Calculated properties

formula  space group  system  method  remark  result
gas-phase silylation Rh(EtCp)(chd) + SiH4 → Rh(SiH3)(chd) + EtCpH  -  EtCpH: 1-ethylcyclopentadiene, chd: 1,3-cyclohexadiene  ωB97X-D3(BJ)  -  Rh-Si distance (new bond in the first product) 2.30 Å; Rh-Si Mayer bond order (new bond in the first product) 0.99; Hirshfeld charge on the Rh in the first product 0.22 e; H-C distance (new bond in the second product) 1.11 Å; H-C Mayer bond order (new bond in the second product) 0.92
CuAl2  I4/mcm, #140  off-stoichiometric, +0.2 at.% Al  PBEsol + dilute-defect thermodynamics  the same calculation in r2SCAN missed its lab check on diffusion in compounds  effective activation energy at 300 °C of diffusion by the Al vacancy, formation plus migration (along c) 2.13 eV; effective activation energy at 300 °C of diffusion by the Cu vacancy, formation plus migration (along c) 1.20 eV; effective activation energy at 300 °C of diffusion by the Al antisite-vacancy pair, formation plus migration (along c) 1.21 eV; effective activation energy at 300 °C of diffusion by the divacancy, formation plus migration (along c) 2.41 eV; effective activation energy at 300 °C of diffusion by the Al interstitial, formation plus migration (along c) 2.40 eV; effective activation energy at 300 °C of diffusion by the Cu interstitial, formation plus migration (along c) 2.31 eV
hydroxylated hexagonal La2O3(0001), with 10.0 OH per nm²  -  reaction OH* + EtSH → SEt* + H2O (surface group's replacement), 1.20 nm² cell  ωB97M-V//r2SCAN+rVV10  not checked against measurements  adsorption energy before reaction (negative if bound) -0.52 eV
W  -  geometry optimized at the r²SCAN level  r2SCAN+SOC + Boltzmann transport with a constant mean free path  the same calculation in r2SCAN missed its lab check; the mean Hall coefficient's sign depends on the scattering that is assumed  apparent carrier density from the size of the mean Hall coefficient at 295 K 121 ×10²² cm⁻³; Hall mobility at 295 K per nm of mean free path 0.0502 cm²/(V s)
gas-phase dissociation Y(MeCp)3 → Y(MeCp)2 + MeCp  -  -  B2GP-PLYP-D3(BJ)//ωB97X-D3(BJ)  not checked against measurements  bond dissociation energy at 0 K 4.19 eV
gas-phase reaction MnCp(CO)2(PEt3) → MnCp(CO)2 + PEt3  -  -  r2SCAN-D4//PBE0-D3(BJ)  this method missed its lab check; a ground state's spin is unsure  bond dissociation enthalpy at 298 K 230.9 kJ/mol
neutral Zr atom interacting with a neutral Ta atom in vacuum  -  lowest-energy state found, zero impact parameter, as a function of c.m. collision energy  scalar-relativistic Hartree-Fock  not checked against measurements; lacks spin-orbit coupling, which matters here  distance of closest approach (at 3 eV) 1.909 Å; distance of closest approach (at 10 eV) 1.659 Å; distance of closest approach (at 30 eV) 1.437 Å; distance of closest approach (at 100 eV) 1.174 Å
N(CH3)3 transfer from adsorbed AlH(N(CH3)3) to the Al-terminated Al3Ti(110) surface (leaving adsorbed AlH)  -  -  r2SCAN+rVV10//rev-vdW-DF2  this method puts whole depositions too far uphill  reaction energy (each species adsorbed separately) 0.02 eV
half-Heusler MgAuSn  -  J ∥ [1-10] on (110), single crystal, Fuchs-Sondheimer-type diffuse surfaces with p = 0  r2SCAN + a Boltzmann size-effect model  not checked against measurements; its bulk resistivity comes from a calculation that missed its lab check  thin-film resistivity at 295 K (5 nm thick) 15.8 μΩ cm; thin-film resistivity at 295 K (10 nm thick) 11.9 μΩ cm; thin-film resistivity at 295 K (20 nm thick) 9.68 μΩ cm
α-Al2O3  R-3c, #167  N at the O position (N_O), 1E20 defects/cm3 of charge +5, N shifted off its lattice site (interstitial-like, adjacent vacancy), phonon scattering by carriers not included  HSE06 (partly with r2SCAN force constants) + T-matrix and Boltzmann transport  the same calculation in r2SCAN missed its lab check on dopants that give free carriers  mean phonon-defect scattering rate from the mass change alone (2 THz) 0.00038 ns⁻¹; mean phonon-defect scattering rate from the mass change alone (3 THz) 0.0019 ns⁻¹; mean phonon-defect scattering rate from the mass change alone (4 THz) 0.0060 ns⁻¹; mean phonon-defect scattering rate from the mass change alone (6 THz) 0.031 ns⁻¹; mean phonon-defect scattering rate from the mass change alone (8 THz) 0.072 ns⁻¹; mean phonon-defect scattering rate from the mass change alone (12 THz) 2.2 ns⁻¹
Si(110), with one H on each top Si atom  -  band of the bend of SiH bonded to three Si (24 modes per cell), 1.3 nm² cell  DFT (PBEsol)  not checked against measurements; rough, from few k-points  infrared intensity (per cell, summed over both in-plane directions) 6500 km/mol
reaction 2 Ni(PF3)4(g) + 1/2 Si2Cl6(g) + 3/2 H2(g) → Ni2Si(s) + 8 PF3(g) + 3 HCl(g)  -  -  optB88-vdW//rev-vdW-DF2  this method missed its lab check, putting depositions too far uphill  electronic reaction energy 4.66 eV; reaction free energy with each gas at 1 bar (200 °C) -1.11 eV; reaction free energy with each gas at 1 bar (300 °C) -2.19 eV; reaction free energy with each gas at 1 bar (400 °C) -3.26 eV
amorphous InZnO_x (In/Zn = 1/2)  -  In atom (neighbours O at 2.07, 2.12, 2.17 and 2.17 Å; nearest metal Zn at 3.09 Å; 1.96 Å from the defect) at an O vacancy (charge +1; the missing O was bonded to 4 In; nearest metals In at 1.9 Å, In at 2.0 Å, In at 2.5 Å, Zn at 2.9 Å and In at 3.0 Å)  HSE06 on r2SCAN geometries  a learned potential made the glass; it may ionize in a larger cell; this form is never the stable one in HSE06  net s spin on the atom (in its PAW sphere) 0.027 electrons; net p spin on the atom (in its PAW sphere) 0.017 electrons; net d spin on the atom (in its PAW sphere) 0.010 electrons
shandite (Ni3Pb2S2)  -  geometry optimized at the r²SCAN level  DFT (r2SCAN)  -  mean Fermi velocity 3.06 ×10⁵ m/s
CH3CCHCCH3* → CH3CCHCCH2* + H* on Al/Ir-terminated IrAl(110)  -  -  rev-vdW-DF2  -  C-H distance in the transition state (breaking bond) 1.54 Å; magnitude of the transition state's imaginary frequency (rigid slab) 1205 cm-1; net Bader charge on the adsorbate in the transition state -0.70 e; zero-point correction to the forward barrier -0.18 eV
B2* → 2 B* on Al/Rh-terminated RhAl(110)  -  -  harmonic transition-state theory on r2SCAN+rVV10//rev-vdW-DF2  the same calculation in rev-vdW-DF2 missed its lab check on barriers; the barrier may be too low, as DFT didn't follow the whole path  log10 of the forward rate constant in s⁻¹ (200 °C) 4.8; log10 of the forward rate constant in s⁻¹ (300 °C) 6.2; log10 of the forward rate constant in s⁻¹ (400 °C) 7.2; log10 of the backward rate constant in s⁻¹ (300 °C, per site at unit coverages) 0.7
the third transition state in the aqueous cleavage of the Si-N bond of SiH(NH2)2-NHSiH3 (a cluster model of hydrogen-rich nitride or polysilazane) by water (helped by H3PO4)  -  3 further explicit waters, etchant at 1 mol/L, associative path; at this point: Si-O forms  ωB97M-V/SMD//B3LYP-D4  -  Si-N Wiberg bond order (bond to the leaving group) 0.70; intrinsic atomic orbital charge on the central Si 1.50 e; intrinsic atomic orbital charge on the leaving N -1.17 e; Si-O Wiberg bond order (forming bond) 0.14
fluorine substituting for oxygen in amorphous indium gallium zinc oxide (In:Ga:Zn = 3:1:1)  -  Fermi level at the conduction band edge, reference states ½F2 and ½O2, oxygen site with original nearest neighbors Zn (1.92 Å) and In (2.06, 2.08 Å)  hybrid DFT (HSE06)  a learned potential made the glass; not checked against measurements; one site in one model  formation energy (charge +1) -1.30 eV
bare TiN(100)  -  reaction PhSH → SPh* + H* (by S-H scission, on the surface's metal atoms; PhSH = benzenethiol), 1.16 nm² cell, gas at 10 Pa  transition-state theory on r2SCAN+rVV10  this method missed its lab check on sticking probabilities; a structure isn't fully relaxed; assumes that the H is carried off; with estimated vibrations  log10 of the net rate per site in s⁻¹, ignoring competing reactions (150 °C) 4.4; log10 of the net rate per site in s⁻¹, ignoring competing reactions (250 °C) 4.3; log10 of the net rate per site in s⁻¹, ignoring competing reactions (350 °C) 4.3; log10 of the net rate per site in s⁻¹, ignoring competing reactions (450 °C) 4.3
fourth transition state in the aqueous cleavage of the Si-O bond of SiF3-OGe(OH)3 (a cluster model of SiGe's oxide) by OH⁻  -  3 further explicit waters, etchant at 1 mol/L, associative path; at this point: Si-O breaks  B3LYP-D4/C-PCM  the vibrations don't confirm a saddle  Si-O distance (bond to the leaving group) 2.135 Å; magnitude of the imaginary frequency 1 cm-1
amorphous In-Ga-Zn oxide (In:Ga:Zn = 3:1:2)  -  In atom (with a share of the trapped electrons; neighbours O at 2.15, 2.27, 2.36 and 2.39 Å; nearest metal Zn at 2.91 Å; 2.65 Å from the defect) at interstitial H (charge -1; as a hydroxyl; nearest metals Zn at 2.3 Å, Zn at 2.5 Å, In at 2.6 Å, In at 2.6 Å and In at 2.9 Å)  HSE06 ΔSCF on r2SCAN geometries  not checked against measurements; a learned potential made the glass; it may ionize in a larger cell; metals trap two of the electrons, and in HSE06 such forms are almost never as stable as charge +1; without the cell's charged background, about 0.2 eV higher per unit of positive charge  core-level In 3d binding-energy shift (relative to its element's mean in the defect-free film) -0.40 eV
an adatom of Ti on free-standing monolayer 2H-MoSe2  -  -  rev-vdW-DF2  not checked against measurements  formation energy when neutral (from hcp Ti) 1.93 eV
I⁻ + SiHF⁺ ion-pair channel of gas-phase SiHFI under electron impact  -  -  B2GP-PLYP-D3(BJ)//ωB97X-D3(BJ)  not checked against measurements  thermochemical threshold energy at 0 K 8.36 eV
amorphous phase of In-Ga-Zn-O with 1:3:6 cation stoichiometry  -  O atom (neighbours Zn at 1.93 Å (which has 3 O), Zn at 1.95 Å (4 O), Zn at 2.00 Å (4 O), Zn at 2.00 Å (5 O); 2.51 Å from the defect) at interstitial H (charge 0; as H on metal; nearest metals Zn at 1.7 Å, Zn at 1.7 Å, Ga at 2.8 Å, Zn at 2.8 Å and Zn at 3.1 Å)  LAK on r2SCAN geometries  a learned potential made the glass; the structure isn't a minimum in HSE06; this form is never the stable one in HSE06  net s spin on the atom (in its PAW sphere) 0.003 electrons; net p spin on the atom (in its PAW sphere) 0.095 electrons
amorphous Si3N4 with 4.3 NH2 and 4.3 NH per nm²  -  reaction C2H7ClNSi* + H* → C2H8ClNSi at a full inhibitor layer of dichlorodimethylsilane (bound by SiMe2Cl2 + H* → SiC2H6Cl* + HCl; 2.6 per nm²), 1.16 nm² cell  r2SCAN+rVV10  one patch of a glass that a learned potential made; the slab has a lower form  H-N distance at the transition state (a bond that the reaction forms) 1.27 Å; N-H distance at the transition state (a bond that the reaction breaks) 1.45 Å; N-Si distance at the transition state (a bond that the reaction breaks) 1.85 Å; lower bound on the transition state's imaginary frequency 1403 cm-1; zero-point correction to the activation barrier -0.11 eV
Au  Fm-3m, #225  N substituting for Au in an off-center position  RPBE  not checked against measurements  formation energy relative to that of N's most stable site 0.28 eV
nitrogen substituting for oxygen in amorphous indium gallium zinc oxide (In:Ga:Zn = 4:2:3)  -  Fermi level at the conduction band edge, reference states ½N2 and ½O2, oxygen site with original nearest neighbors Ga (1.85 Å) and In (2.09, 2.14 Å)  HISS  a learned potential made the glass; not checked against measurements, and a related check on crystals missed; one site in one model  formation energy (charge +1) 6.46 eV
CdI2-type HfS2  -  In at the Hf position (In_Hf)  r2SCAN+rVV10  -  distance from the In atom to its nearest neighbour, S (charge -1) 2.61 Å; displacement of the In atom from the lattice site (charge -1) 0.00 Å
freestanding (100)-oriented monoclinic Hf0.5Zr0.5O2 (P21/c) thin film with a thickness of 6 cation layers  -  alternating Hf and Zr planes, 2 NH3 adsorbed per 27 Å² cell on each surface  r2SCAN+rVV10  not checked against measurements  mean bond length of NH3 bound to 1 cation (at the surface) 2.35 Å; mean Bader charge of NH3 bound to 1 cation (at the surface) 0.04 e; mean bond length of O bound to 2 cations (at the surface) 2.04 Å; mean Bader charge of O bound to 2 cations (at the surface) -1.29 e; mean bond length of O bound to 4 cations (at the surface) 2.23 Å; mean Bader charge of O bound to 4 cations (at the surface) -1.36 e
cobalt at the coincidence-lattice interface of iridium (111) with the nitrogen-terminated (111) face of TiN  -  1 solute per 1.02 nm², 16:13 surface unit cell match, twist angle 13.9°, TiN strain 0.8% and 0.8%  DFT (r2SCAN)  not checked against measurements; an idealized interface, with no sites tried inside the TiN  free-surface segregation energy from a substitutional site in bulk Ir (negative if bound) (solute on the TiN fracture surface) -0.54 eV
amorphous In-Ga-Zn oxide (In:Ga:Zn = 2:1:1)  -  O atom (bonded to 3 In and 1 Ga; 3.07 Å from the defect) at an O vacancy (charge 0; the missing O was bonded to 2 Ga and 1 Zn; nearest metals Zn at 1.5 Å, Ga at 1.6 Å, Ga at 2.3 Å, Ga at 2.5 Å and Ga at 3.4 Å)  DFT (r2SCAN)  not checked against measurements; a learned potential made the glass; with the core hole its sign may differ  initial-state O 1s binding-energy shift (relative to its element's mean in the defect-free film) 0.26 eV; initial-state O 1s binding-energy shift (relative to the same atom without the defect) -0.17 eV
α-quartz SiO2  P3221  P on Si's site  DFT (r2SCAN)  -  distance from the P atom to its nearest neighbour, O (charge -1) 1.59 Å; displacement of the P atom from the lattice site (charge -1) 0.24 Å